trigonal RuNi2Co in P3m1 by DFT (LDA) => net spin moment 0.55 μ_B/atom
Fe2TiO4 in Fd-3m by DFT-PBEsol => net spin moment 1.14 μ_B/atom [expt.: saturation moment per atom 0.029 μB (ulvöspinel, in a saturating field, approximate; weak net moment of a nominal antiferromagnet)]
trigonal NiCoK2O4 in P-3m1 by DFT-PBEsol => net spin moment 0.13 μ_B/atom
orthorhombic Ni2FeMn in Imm2, (001) in-plane biaxial strain of +1.5% by DFT-PBEsol => net spin moment 0.00 μ_B/atom